Simulation summary

r2SCAN+rVV10 run on CuBrCl [Cm, monoclinic] finished: volume = 23.2 A^3/atom